Relaxed structures from a DFT study of interstitial H near the interface of Si3N4 on Si(111)

They can include metastable forms and reference structures, such as a clean host or a free molecule. Learned potentials proposed many of the starting structures, and made any amorphous part.

A periodic cell (H26N83Si172, charge -1), relaxed in r2SCAN:
281
Lattice="11.5491 0 0 0 13.3358 0 -0.9832 0.6514 26.3475" pbc="T T T"
Si 1.613 3.392 0.494
Si 7.427 6.512 0.454
Si 11.14 6.686 0.465
Si 3.614 6.927 0.563
Si 11.224 0.314 0.729
Si 5.275 3.603 0.701
Si 1.788 10.184 0.657
Si 5.684 10.212 0.715
Si 3.491 0.191 0.774
Si 9.32 10.24 0.924
Si 9.342 3.389 1.003
Si 7.493 0.186 1.145
Si 1.642 5.691 1.179
Si 11.317 9.002 1.262
Si 7.473 8.858 1.386
Si 5.442 5.764 1.526
Si 3.685 9.1 1.457
Si 1.574 12.397 1.493
Si 3.486 2.386 1.574
Si 7.259 2.478 1.609
Si 9.321 5.669 1.595
Si 5.467 12.41 1.551
Si 11.324 2.414 1.719
Si 9.435 12.422 1.802
Si 1.676 5.69 3.665
Si 11.33 9.012 3.717
Si 7.455 8.982 3.789
Si 3.642 9.051 3.816
Si 3.564 2.387 3.917
Si 7.391 2.418 3.946
Si 5.518 5.747 3.887
Si 9.358 5.714 3.932
Si 1.637 12.391 3.863
Si 5.494 12.408 3.893
Si 11.312 2.381 4.027
Si 9.435 12.39 4.08
Si 1.697 7.903 4.537
Si 3.572 4.618 4.633
Si 9.402 7.951 4.623
Si 7.434 11.246 4.607
Si 3.578 11.268 4.616
Si 1.676 1.251 4.743
Si 5.491 1.285 4.717
Si 7.423 4.624 4.716
Si 11.323 4.629 4.657
Si 5.532 7.953 4.677
Si 11.338 11.207 4.687
Si 9.336 1.303 4.753
Si 1.701 7.903 6.931
Si -0.245 4.607 7.023
Si 3.598 4.594 7.018
Si 5.527 7.949 7.028
Si 9.387 7.937 6.985
Si -0.223 11.261 7.025
Si 3.601 11.263 6.96
Si 7.437 11.268 6.982
Si 1.688 1.257 7.085
Si 5.523 1.28 7.066
Si 9.348 1.277 7.1
Si 7.451 4.612 7.059
Si 1.695 10.134 7.726
Si 9.374 10.162 7.737
Si 1.664 3.495 7.839
Si -0.231 6.827 7.765
Si 3.614 6.802 7.799
Si 7.446 6.835 7.798
Si 5.517 10.18 7.795
Si -0.253 13.502 7.845
Si 3.62 13.458 7.804
Si 5.539 3.506 7.866
Si 9.368 3.493 7.868
Si 7.418 13.479 7.874
Si 1.688 10.154 10.048
Si -0.223 6.822 10.11
Si 7.429 6.819 10.147
Si 9.398 10.15 10.065
Si 3.643 13.444 10.136
Si 1.658 3.499 10.208
Si 9.359 3.469 10.245
Si 3.634 6.774 10.164
Si 5.52 10.176 10.153
Si -0.242 13.535 10.216
Si 5.579 3.504 10.254
Si 7.415 13.467 10.27
Si 3.622 2.342 10.827
Si 3.58 9.021 10.81
Si -0.22 9.053 10.826
Si 7.469 9.057 10.837
Si 9.371 5.729 10.875
Si 9.388 12.347 10.889
Si 1.704 12.372 10.877
Si 1.683 5.73 10.976
Si -0.265 2.429 11.116
Si 5.556 5.72 11.117
Si 5.487 12.343 11.12
Si 7.457 2.337 11.166
Si 3.629 2.318 13.122
Si -0.054 8.957 13.13
Si 3.526 9.006 13.105
Si 9.368 5.811 13.194
Si 7.471 9.062 13.152
Si 9.415 12.314 13.211
Si 1.674 12.421 13.212
Si 1.803 5.77 13.336
Si 7.483 2.296 13.643
Si -0.279 2.569 13.552
Si 5.591 5.737 13.568
Si 5.411 12.28 13.564
Si 9.452 8.061 13.864
Si -0.177 11.185 13.889
Si 1.676 1.339 14.012
Si 5.492 8.117 13.989
Si 7.476 11.228 14.015
Si 3.639 4.45 14.06
Si -0.229 5.051 14.19
Si 3.386 11.076 14.155
Si 9.553 1.052 14.277
Si 5.328 1.18 14.329
Si 7.636 4.659 14.329
Si 1.904 7.868 14.384
H 3.013 7.314 15.304
H 7.666 11.034 15.488
N 9.628 8.206 15.613
N 5.461 8.81 15.586
N 0.155 11.246 15.638
N 1.954 1.432 15.726
N 3.518 3.865 15.677
H 7.091 2.15 15.786
N -0.543 5.886 15.814
N 2.988 10.44 15.811
N 0.975 8.47 15.881
N 9.848 13.595 15.856
N 8.083 4.816 16.034
H 9.305 9.101 15.97
N 4.775 1.222 16.063
H 6.295 8.619 16.135
Si 3.334 2.231 16.3
Si -0.457 7.64 16.33
Si 1.31 10.116 16.344
H 1.538 0.754 16.369
H -0.314 3.172 16.638
Si 9.716 5.02 16.616
Si 4.312 9.574 16.604
Si -0.583 12.413 16.657
N 7.152 2.252 16.8
N 10.266 3.394 16.834
Si 8.763 13.368 17.189
Si 7.093 3.946 17.252
Si 4.009 4.392 17.258
N 7.042 13.015 17.267
Si 5.94 1.153 17.365
N 5.615 4.608 17.508
H 3.242 7.634 17.468
H 1.99 5.494 17.639
H 8.142 7.833 17.559
H 3.501 12.438 17.577
N 5.213 10.581 17.673
N 9.669 11.918 17.666
N 0.642 13.076 17.742
N 3.683 8.499 17.771
N 3.246 2.864 17.882
N 2.923 5.518 18.035
N 0.98 10.424 18.049
Si 6.606 11.509 18.034
N 10.802 8.17 18.077
H 0.309 0.586 18.2
N 9.581 5.806 18.152
Si 9.634 2.727 18.267
N 9.379 1.052 18.426
Si 9.255 7.427 18.407
N 7.847 10.366 18.534
N 3.211 12.17 18.514
N 8.16 3.616 18.637
Si 1.543 11.955 18.721
H 10.201 5.421 18.857
N 5.131 1.437 19.014
Si 0.071 9.35 19.048
H 0.163 3.507 19.131
Si 9.242 11.225 19.137
Si 4.446 11.159 19.165
Si 4.433 8.377 19.288
Si 3.755 2.555 19.441
N -0.602 2.907 19.412
N 6.125 8.124 19.382
H 7.332 1.081 19.549
N 5.88 12.069 19.484
Si 3.065 5.576 19.737
Si 7.343 9.261 19.684
Si 8.694 0.677 19.936
H 1.646 1.685 19.921
N 8.468 7.777 20.009
N 10.337 10.174 20.021
N 3.699 7.124 20.141
Si 7.784 4.189 20.165
Si 5.58 13.588 20.168
N 4.052 4.16 20.27
N 6.595 5.423 20.287
N 4.118 9.815 20.256
N 8.592 12.339 20.314
N 1.172 9.006 20.365
N 2.437 1.974 20.492
N 1.511 6.114 20.529
Si 6.823 7.021 20.475
N 1.501 11.983 20.457
Si 2.195 7.692 20.825
H 9.08 7.878 20.825
N 9.274 4.526 20.937
Si 10.374 3.17 20.982
N 9.175 1.824 21.152
N 6.769 3.245 21.229
Si 5.497 4.415 21.215
N 7.203 9.945 21.223
N 4.369 12.969 21.272
Si 1.356 10.498 21.375
N 6.569 0.661 21.569
Si 2.769 12.514 21.625
Si 7.74 11.562 21.715
N 0.324 3.92 21.782
Si 10.207 10.12 21.791
Si 0.653 5.581 21.898
Si 7.611 1.969 21.966
Si 3.768 9.649 22.027
N 6.524 7.362 22.149
Si 2.072 1.956 22.204
N 2.742 10.935 22.34
N 2.732 8.255 22.374
Si 9.422 5.043 22.524
N 10.699 6.218 22.518
N 0.145 10.451 22.525
Si 6.603 8.983 22.551
N 9.116 11.185 22.612
Si 5.488 13.148 22.573
N 9.604 8.712 22.766
N 2.421 13.675 22.778
N 5.178 4.995 22.864
N 6.529 11.902 23.012
H 2.594 5.484 23.1
N 5.076 9.558 23.064
N 0.597 1.926 23.188
N 3.331 2.697 23.243
N 8.047 5.51 23.321
N 1.675 5.887 23.283
N 9.951 3.635 23.422
Si 6.449 6.118 23.387
Si 0.098 3.532 23.487
Si 10.479 7.486 23.65
N 7.814 1.914 23.665
Si 1.973 7.549 23.771
Si 8.902 9.938 23.8
Si 3.298 1.081 24.03
Si 4.388 3.86 23.996
N 4.963 13.918 24.016
N 0.424 8.215 24.133
N 7.284 9.543 24.089
Si 5.939 10.664 24.071
Si 0.196 9.954 24.179
Si 6.359 1.538 24.557
Si 9.121 2.68 24.588
Si 0.587 1.714 24.897
N 5.605 2.998 24.867
N 10.177 10.182 24.91
Si 8.348 5.707 25.003
H 3.908 7.975 24.96
H 2.045 11.185 24.972
N 9.677 6.88 25.128
N 0.638 3.491 25.162
H 6.288 3.675 25.204
N 6.724 6.455 25.153
N 2.964 7.661 25.167
H 4.939 12.265 25.221
N 10.35 1.473 25.349
H 3.337 5.555 25.319
N 1.143 10.835 25.269
H 10.142 11.111 25.312
N 2.163 0.998 25.384
N 3.862 4.691 25.388
N 5.048 11.261 25.377
N 8.53 4.042 25.601
H 7.672 13.335 25.594
H 8.142 11.286 25.836
N 7.073 0.772 25.858

A periodic cell (H26N83Si172, charge -1), relaxed in r2SCAN:
281
Lattice="11.5491 0 0 0 13.3358 0 -0.9832 0.6514 26.3475" pbc="T T T"
Si 1.614 3.388 0.495
Si 7.428 6.507 0.451
Si 11.14 6.684 0.465
Si 3.615 6.924 0.565
Si 11.225 0.311 0.738
Si 5.276 3.6 0.705
Si 1.787 10.184 0.652
Si 5.684 10.208 0.711
Si 3.493 0.188 0.781
Si 9.319 10.239 0.923
Si 9.342 3.387 1.005
Si 7.494 0.185 1.149
Si 1.642 5.69 1.179
Si 11.317 9.002 1.259
Si 7.472 8.857 1.385
Si 5.443 5.763 1.527
Si 3.683 9.1 1.455
Si 1.575 12.395 1.497
Si 5.468 12.406 1.547
Si 3.486 2.386 1.578
Si 7.259 2.478 1.611
Si 9.321 5.668 1.594
Si 11.324 2.413 1.723
Si 9.434 12.419 1.809
Si 1.671 5.697 3.666
Si 11.327 9.022 3.714
Si 7.448 8.989 3.788
Si 3.636 9.06 3.814
Si 3.558 2.396 3.92
Si 7.386 2.425 3.948
Si 9.353 5.72 3.932
Si 5.513 5.754 3.889
Si 1.633 12.4 3.866
Si 5.486 12.415 3.887
Si 11.307 2.388 4.03
Si 9.427 12.396 4.088
Si 1.692 7.912 4.536
Si 3.566 4.628 4.637
Si 9.398 7.96 4.614
Si 3.573 11.277 4.616
Si 7.421 11.255 4.605
Si 1.672 1.26 4.749
Si 5.484 1.291 4.715
Si 7.417 4.632 4.718
Si 11.318 4.636 4.657
Si 5.524 7.962 4.676
Si 11.334 11.215 4.69
Si 9.331 1.311 4.755
Si 1.695 7.917 6.93
Si -0.252 4.616 7.023
Si 3.588 4.608 7.024
Si 5.515 7.965 7.028
Si 9.379 7.954 6.974
Si -0.229 11.278 7.027
Si 3.592 11.289 6.96
Si 7.411 11.287 6.979
Si 1.682 1.276 7.091
Si 5.51 1.294 7.062
Si 9.338 1.292 7.103
Si 7.44 4.624 7.06
Si 1.693 10.151 7.722
Si 9.353 10.186 7.71
Si -0.241 6.839 7.752
Si 3.604 6.817 7.805
Si 7.44 6.854 7.785
Si 5.495 10.194 7.803
Si -0.26 13.521 7.846
Si 3.61 13.481 7.819
Si 1.657 3.512 7.854
Si 5.527 3.515 7.867
Si 9.358 3.509 7.87
Si 7.404 13.498 7.873
Si 1.696 10.188 10.045
Si 9.355 10.192 10.031
Si -0.236 6.827 10.096
Si 7.418 6.842 10.129
Si 1.66 3.511 10.226
Si 9.345 3.486 10.248
Si 3.626 6.787 10.172
Si 5.493 10.201 10.167
Si 3.632 13.497 10.154
Si -0.251 13.56 10.217
Si 5.553 3.508 10.251
Si 7.398 13.495 10.267
Si -0.251 9.087 10.711
Si 3.56 9.027 10.844
Si 7.448 9.079 10.828
Si 3.61 2.374 10.918
Si 9.352 5.75 10.871
Si 1.699 12.403 10.881
Si 9.374 12.38 10.882
Si 1.669 5.749 10.98
Si -0.275 2.454 11.119
Si 5.561 5.724 11.091
Si 5.468 12.374 11.121
Si 7.44 2.362 11.169
Si -0.281 9.12 12.998
Si 7.406 9.128 13.143
Si 3.605 2.572 13.214
Si 9.345 5.825 13.192
Si 3.482 9.049 13.158
Si 9.387 12.379 13.205
Si 1.681 12.482 13.216
Si 1.742 5.85 13.347
Si 5.615 5.775 13.512
Si 7.457 2.322 13.648
Si -0.278 2.584 13.552
Si 5.397 12.357 13.561
Si 9.363 8.074 13.863
Si -0.195 11.286 13.877
Si 1.713 1.405 14.002
Si 5.464 8.116 13.988
Si 7.454 11.288 14.012
Si 1.512 8.082 14.056
Si -0.256 5.054 14.182
Si 3.393 11.134 14.168
Si 9.54 1.098 14.291
Si 5.27 1.26 14.32
Si 7.619 4.674 14.331
Si 3.616 4.888 14.386
H 3.597 6.147 15.339
H 7.65 11.065 15.479
N 9.669 8.24 15.588
N 5.434 8.761 15.602
N 0.152 11.233 15.622
N 1.941 1.421 15.728
N 3.513 3.818 15.729
H 7.098 2.122 15.789
N -0.557 5.882 15.811
N 1.024 8.442 15.789
N 3.004 10.456 15.814
N 9.849 13.593 15.852
N 8.073 4.811 16.039
H 9.371 9.138 15.96
N 4.771 1.209 16.078
H 6.222 8.471 16.178
H 1.527 0.715 16.335
Si 3.321 2.202 16.327
Si -0.431 7.624 16.298
Si 1.33 10.111 16.313
H -0.311 3.171 16.63
Si 9.708 5.01 16.622
Si 4.314 9.57 16.614
Si -0.582 12.405 16.652
N 7.165 2.228 16.802
N 10.269 3.388 16.832
Si 8.764 13.362 17.187
Si 7.093 3.921 17.261
Si 4.003 4.355 17.3
N 7.047 13.002 17.276
Si 5.94 1.139 17.367
H 3.278 7.598 17.456
H 8.185 7.849 17.534
N 5.613 4.559 17.55
H 3.522 12.429 17.582
H 1.991 5.47 17.669
N 5.221 10.566 17.68
N 9.671 11.903 17.654
N 0.649 13.048 17.737
N 3.679 8.481 17.769
N 3.225 2.821 17.919
N 10.84 8.153 18.043
N 1 10.398 18.022
Si 6.616 11.495 18.039
N 2.918 5.481 18.074
H 0.346 0.573 18.183
N 9.58 5.797 18.157
Si 9.647 2.712 18.266
N 9.396 1.037 18.426
Si 9.28 7.422 18.395
N 7.855 10.35 18.529
N 3.225 12.156 18.515
N 8.175 3.599 18.638
Si 1.558 11.935 18.71
H 10.142 5.382 18.892
N 5.144 1.419 19.026
Si 0.092 9.333 19.033
H 0.166 3.513 19.129
Si 9.251 11.209 19.126
Si 4.456 11.143 19.172
Si 4.437 8.355 19.288
N -0.588 2.899 19.411
N 6.132 8.103 19.372
Si 3.759 2.523 19.465
N 5.892 12.048 19.494
H 7.348 1.071 19.554
Si 7.349 9.243 19.677
Si 3.07 5.551 19.766
Si 8.71 0.661 19.936
H 1.622 1.752 19.93
N 8.482 7.767 19.995
N 10.351 10.154 20.003
Si 7.792 4.168 20.167
N 3.708 7.106 20.151
Si 5.594 13.57 20.173
N 4.058 4.134 20.294
N 6.606 5.402 20.292
N 4.126 9.794 20.255
N 8.605 12.322 20.305
N 1.185 8.992 20.355
N 1.511 11.962 20.447
N 2.435 1.941 20.512
N 1.517 6.1 20.547
Si 6.833 7.002 20.468
Si 2.203 7.677 20.828
H 9.09 7.869 20.814
N 9.283 4.511 20.938
Si 10.385 3.156 20.982
N 9.191 1.807 21.155
N 6.781 3.224 21.233
Si 5.508 4.394 21.223
N 7.207 9.928 21.215
N 4.377 12.963 21.276
Si 1.366 10.482 21.369
N 6.588 0.637 21.574
Si 2.775 12.504 21.622
Si 7.742 11.548 21.705
N 0.331 3.905 21.789
Si 10.216 10.104 21.779
Si 0.658 5.566 21.912
Si 7.626 1.95 21.969
Si 3.773 9.633 22.027
N 6.534 7.347 22.142
Si 2.075 1.932 22.219
N 2.75 10.922 22.334
N 2.732 8.245 22.377
Si 9.427 5.028 22.527
N 10.704 6.204 22.524
Si 6.609 8.967 22.545
N 0.152 10.436 22.516
N 9.122 11.169 22.598
Si 5.498 13.133 22.578
N 9.611 8.698 22.757
N 2.428 13.652 22.791
N 5.187 4.979 22.869
N 6.533 11.881 23.01
H 2.597 5.47 23.121
N 5.083 9.538 23.063
N 0.599 1.906 23.197
N 3.336 2.678 23.254
N 8.053 5.498 23.322
N 1.678 5.876 23.299
N 9.955 3.622 23.427
Si 6.456 6.106 23.386
Si 0.1 3.513 23.492
Si 10.482 7.475 23.65
N 7.822 1.901 23.668
Si 1.975 7.54 23.776
Si 8.908 9.925 23.789
Si 3.306 1.063 24.04
Si 4.393 3.845 24
N 4.974 13.904 24.021
N 0.426 8.208 24.134
N 7.292 9.527 24.083
Si 5.945 10.645 24.069
Si 0.198 9.947 24.174
Si 6.367 1.528 24.561
Si 9.125 2.67 24.595
Si 0.591 1.701 24.906
N 5.61 2.987 24.872
N 10.178 10.174 24.901
Si 8.351 5.699 25.004
H 3.912 7.969 24.963
H 2.043 11.186 24.966
N 9.679 6.874 25.128
N 0.642 3.479 25.166
H 6.292 3.664 25.21
N 6.727 6.448 25.151
N 2.967 7.657 25.17
H 4.949 12.251 25.213
H 3.341 5.545 25.319
N 1.141 10.834 25.263
H 10.14 11.104 25.302
N 2.168 0.987 25.392
N 10.352 1.464 25.358
N 3.868 4.683 25.39
N 5.053 11.247 25.372
N 8.533 4.034 25.603
H 7.681 13.331 25.605
H 8.143 11.286 25.835
N 7.082 0.769 25.865

A periodic cell (H26N83Si172, charge +1), relaxed in r2SCAN:
281
Lattice="11.5491 0 0 0 13.3358 0 -0.9832 0.6514 26.3475" pbc="T T T"
Si 1.611 3.394 0.492
Si 7.427 6.51 0.451
Si 11.141 6.686 0.463
Si 3.615 6.927 0.564
Si 11.22 0.314 0.729
Si 5.275 3.603 0.7
Si 1.788 10.186 0.657
Si 5.684 10.211 0.715
Si 3.488 0.191 0.775
Si 9.318 10.239 0.921
Si 9.344 3.389 0.997
Si 7.49 0.184 1.146
Si 1.643 5.693 1.174
Si 11.316 9.003 1.25
Si 7.473 8.856 1.381
Si 5.442 5.764 1.524
Si 3.685 9.1 1.453
Si 1.571 12.398 1.49
Si 5.463 12.409 1.543
Si 3.485 2.389 1.569
Si 7.259 2.479 1.599
Si 9.322 5.668 1.59
Si 11.324 2.414 1.714
Si 9.432 12.421 1.799
Si 1.672 5.692 3.658
Si 11.327 9.016 3.708
Si 7.451 8.982 3.784
Si 3.639 9.053 3.811
Si 3.559 2.392 3.911
Si 7.388 2.42 3.936
Si 5.514 5.748 3.884
Si 9.355 5.715 3.925
Si 1.632 12.398 3.859
Si 5.487 12.409 3.881
Si 11.307 2.382 4.021
Si 9.428 12.391 4.078
Si 1.693 7.905 4.525
Si 3.567 4.623 4.627
Si 11.32 4.63 4.644
Si 9.402 7.951 4.611
Si 7.423 11.247 4.593
Si 3.572 11.271 4.602
Si 1.672 1.258 4.738
Si 5.486 1.286 4.698
Si 9.331 1.305 4.741
Si 7.42 4.626 4.705
Si 5.527 7.955 4.67
Si 11.334 11.209 4.676
Si 1.696 7.906 6.919
Si 3.593 11.272 6.944
Si 5.515 1.277 7.044
Si -0.251 4.606 7.01
Si 3.59 4.599 7.013
Si 7.448 4.612 7.047
Si 9.386 7.939 6.973
Si 5.521 7.953 7.022
Si -0.228 11.27 7.013
Si 7.417 11.273 6.966
Si 1.682 1.27 7.081
Si 9.341 1.28 7.087
Si -0.231 6.822 7.748
Si 1.692 10.139 7.704
Si 9.359 10.172 7.697
Si 1.656 3.508 7.842
Si 5.534 3.5 7.837
Si 3.607 6.808 7.79
Si 7.444 6.837 7.777
Si 5.5 10.183 7.787
Si -0.259 13.512 7.83
Si 3.611 13.464 7.788
Si 9.363 3.494 7.856
Si 7.409 13.483 7.854
Si 1.69 10.175 10.025
Si 9.367 10.177 10.017
Si -0.224 6.811 10.095
Si 7.442 6.821 10.125
Si 3.632 13.452 10.12
Si 1.647 3.509 10.219
Si 5.575 3.473 10.218
Si 9.355 3.466 10.233
Si 3.617 6.781 10.161
Si 5.498 10.193 10.151
Si -0.25 13.548 10.199
Si 7.405 13.473 10.246
Si -0.245 9.066 10.71
Si 3.608 2.346 10.821
Si 3.562 9.024 10.819
Si 7.453 9.064 10.799
Si 9.371 5.724 10.866
Si 1.693 12.387 10.867
Si 9.38 12.363 10.868
Si 1.684 5.743 11.005
Si 5.558 5.7 11.033
Si -0.274 2.434 11.12
Si 5.476 12.361 11.108
Si 7.456 2.332 11.155
Si -0.265 9.068 12.998
Si 3.59 2.289 13.115
Si 3.405 9.104 13.129
Si 7.5 9.13 13.11
Si 9.38 5.79 13.184
Si 9.408 12.354 13.187
Si 1.649 12.452 13.202
Si 5.635 5.378 13.428
Si 1.783 5.807 13.393
Si 5.405 12.317 13.549
Si 7.486 2.249 13.635
Si -0.294 2.575 13.559
Si 9.394 8.021 13.892
Si -0.203 11.238 13.895
Si 1.645 1.345 14.04
Si 5.454 8.483 13.987
Si 7.479 11.284 14.017
Si 3.585 4.405 14.081
H 5.497 6.835 14.08
Si 1.528 8.052 14.103
Si -0.235 5.031 14.223
Si 3.369 11.17 14.191
Si 9.556 1.056 14.304
Si 5.312 1.199 14.35
Si 7.718 4.572 14.339
H 7.67 11.04 15.479
N 9.691 8.221 15.602
N 5.456 8.954 15.609
N 0.134 11.218 15.633
N 1.948 1.419 15.744
N 3.5 3.853 15.691
H 7.085 2.138 15.79
N -0.535 5.871 15.831
N 1.044 8.434 15.813
N 2.984 10.491 15.825
N 9.847 13.581 15.861
N 8.105 4.791 16.031
H 9.389 9.121 15.967
N 4.773 1.223 16.076
H 6.321 8.796 16.12
Si 3.327 2.218 16.326
Si -0.415 7.614 16.337
Si 1.318 10.119 16.338
H 1.528 0.743 16.39
H -0.284 3.176 16.694
Si 9.73 5.002 16.653
Si 4.288 9.654 16.665
Si -0.587 12.397 16.67
N 7.156 2.241 16.802
N 10.284 3.38 16.852
Si 8.763 13.362 17.203
Si 7.101 3.931 17.26
Si 4.012 4.385 17.274
N 7.042 13.012 17.272
Si 5.943 1.15 17.385
N 5.622 4.609 17.472
H 3.228 7.652 17.485
H 8.197 7.866 17.541
H 3.526 12.461 17.611
H 1.982 5.419 17.668
N 5.209 10.614 17.718
N 9.667 11.906 17.669
N 0.649 13.057 17.736
N 3.691 8.512 17.767
N 3.245 2.866 17.896
N 2.926 5.527 18.026
N 0.998 10.408 18.034
N 10.847 8.157 18.056
Si 6.616 11.521 18.069
H 0.312 0.564 18.199
N 9.583 5.808 18.166
Si 9.645 2.713 18.29
N 9.383 1.041 18.437
Si 9.28 7.433 18.414
N 7.849 10.364 18.537
N 3.221 12.184 18.539
N 8.167 3.611 18.638
Si 1.556 11.947 18.728
H 10.056 5.363 18.946
N 5.131 1.44 19.019
Si 0.091 9.342 19.053
Si 9.247 11.215 19.147
H 0.158 3.511 19.164
Si 4.457 11.188 19.225
Si 4.444 8.387 19.296
N -0.599 2.894 19.434
N 6.134 8.12 19.37
Si 3.752 2.554 19.461
N 5.904 12.084 19.516
H 7.333 1.066 19.554
Si 3.072 5.579 19.74
Si 7.349 9.256 19.689
H 1.646 1.682 19.927
Si 8.697 0.668 19.953
N 8.482 7.776 20.003
N 10.346 10.157 20.013
N 3.706 7.128 20.13
Si 7.787 4.183 20.173
Si 5.586 13.604 20.188
N 4.059 4.161 20.265
N 6.596 5.417 20.274
N 4.129 9.817 20.271
N 8.6 12.33 20.321
N 1.188 9.002 20.361
N 2.436 1.974 20.498
N 1.523 6.109 20.531
Si 6.825 7.014 20.471
N 1.499 11.97 20.458
Si 2.206 7.686 20.831
H 9.084 7.875 20.828
N 9.283 4.528 20.929
Si 10.376 3.16 21.011
N 9.17 1.819 21.16
N 6.773 3.245 21.232
Si 5.501 4.415 21.22
N 7.205 9.936 21.224
N 4.368 12.956 21.272
Si 1.362 10.489 21.383
N 6.56 0.672 21.585
Si 2.766 12.512 21.635
Si 7.744 11.549 21.723
N 0.338 3.915 21.784
Si 10.213 10.105 21.795
Si 0.663 5.575 21.903
Si 7.609 1.971 21.979
Si 3.771 9.644 22.045
N 6.526 7.356 22.142
Si 2.067 1.959 22.212
N 2.744 10.933 22.346
N 2.737 8.251 22.377
Si 9.425 5.046 22.52
N -0.841 6.213 22.517
N 0.15 10.438 22.526
Si 6.606 8.975 22.556
N 9.123 11.173 22.611
Si 5.487 13.141 22.582
N 9.608 8.701 22.764
N 2.418 13.676 22.779
N 5.18 4.993 22.864
N 6.533 11.896 23.012
H 2.603 5.48 23.107
N 5.082 9.551 23.073
N 0.593 1.922 23.19
N 3.33 2.695 23.245
N 8.05 5.511 23.317
N 1.684 5.884 23.286
N 9.951 3.622 23.401
Si 6.451 6.114 23.389
Si 0.101 3.53 23.49
N 7.813 1.913 23.673
Si 10.486 7.479 23.652
Si 1.978 7.543 23.778
Si 8.909 9.926 23.803
Si 3.295 1.079 24.035
Si 4.387 3.857 23.998
N 4.959 13.912 24.022
N 0.429 8.21 24.137
N 7.291 9.535 24.09
Si 5.947 10.658 24.078
Si 0.202 9.949 24.184
Si 6.356 1.535 24.564
Si 9.124 2.677 24.586
Si 0.582 1.71 24.898
N 5.604 2.996 24.869
N 10.181 10.176 24.913
Si 8.352 5.707 25
H 3.916 7.968 24.965
H 2.05 11.184 24.974
N 9.681 6.877 25.127
N 0.632 3.491 25.163
H 6.29 3.674 25.201
N 6.727 6.453 25.151
N 2.969 7.66 25.171
H 4.942 12.261 25.22
H 3.334 5.554 25.32
N 1.146 10.836 25.27
H 10.144 11.112 25.302
N 2.159 0.998 25.386
N 10.347 1.471 25.35
N 3.862 4.692 25.388
N 5.054 11.258 25.379
N 8.541 4.043 25.595
H 7.669 13.329 25.596
H 8.14 11.285 25.833
N 7.071 0.765 25.861
